Calculated properties

| formula | symmetry | functional | remark | lowest optical phonon at the zone centre (negative if imaginary) [cm⁻¹] |
|---|---|---|---|---|
| Zr3Ni | Cmcm | EAM (force field) | doubtful: it relaxed to a cell whose proportions differ from the given one's by over 8% | 76.53 |
| orthorhombic NSnZr3 | #63 | PET-OMAD-S (machine-learned potential) | - | 94.20 |
| tetragonal Ga4RhSc5 | #123 | PET-OMat-S (machine-learned potential) | - | 62.77 |
| tetragonal O4TiW | #109 | PET-OMAD-S (machine-learned potential) | - | 140.0 |
| tetragonal BaRh4Sn6 | #121 | GGA-PBEsol | - | 61.78 |
| MgTl2SiTe4 | I-42m | PET-OMAD-S (machine-learned potential) | - | 25.55 |
| TiMn2Pt3 | Cmmm | r²SCAN | not the ground state; doubtful | 73.78 |
| tetragonal ordered CdS0.2Se0.8 | #82 | Stillinger-Weber (force field) | - | 99.89 |
| orthorhombic AsCuSe2 | #62 | rVV10 | - | 23.71 |
| tetragonal MoNb4 | #87 | GGA-PBEsol | - | 167.2 |
| monoclinic BBrCl4La4 | #12 | PET-MAD-S 1.6 (machine-learned potential) | - | 29.74 |
| TiVCrMn | P4mm | SevenNet-0 (machine-learned potential) | - | 24.51 |
| Ru4CuAl5 | P4/m | GGA-PBEsol | - | 134.6 |
| MgHf4Zn5 | P4/mmm | PET-MAD-S 1.6 (machine-learned potential) | doubtful: it relaxed to a cell whose proportions differ from the given one's by over 8% | 44.36 |
| La5Ag4Cu | P4/mmm | GGA-PBEsol | - | 28.91 |
| triclinic Ag2Au3In2 | #2 | GGA-PBEsol | doubtful: it relaxed to a cell whose proportions differ from the given one's by over 8% | 46.43 |